Calculated properties

Q: What does DFT-HSE06 give for BaSrGa4Te8 (C222) (remark: doubtful: it includes the strain energy of another functional's geometry)?
A: The E_mix (ref. SrGa2Te4 and BaGa2Te4, both Cccm) is 0.808 meV/atom.